First-principles data

Crystal & Space group & Case & Method & Remark & Result \\
\hline
orthorhombic CaTiO3 & Pnma & Bi substituting for Ca, 25% Bi & PBEsol & doubtful & total spin moment m$_{s}$ of the cell 0.149 Bohr magnetons; maximum local spin moment 0.029 Bohr magnetons \\
calcite-type YbBO$_{3}$ & - & neutral missing B atom (VB), 40-atom cell & r²SCAN+SOC & 4f levels left out; 4f moments left out & total spin moment m$_{s}$ of the cell 2.999 Bohr magnetons; maximum local spin moment 0.742 Bohr magnetons; largest orbital moment magnitude on any atom 0.002 Bohr magnetons \\
KNiIrCl$_{6}$ & P312, No. 149 & neutral missing Cl atom (VCl), 27-atom cell & PBEsol & - & total spin moment m$_{s}$ of the cell 5 Bohr magnetons; maximum local spin moment 1.399 Bohr magnetons \\
scheelite-type HfGeO$_{4}$ & - & Au substitutional on Ge (AuGe), 1 in 4 & MS0 & - & total spin moment m$_{s}$ of the cell 1 Bohr magnetons; maximum local spin moment 0.374 Bohr magnetons \\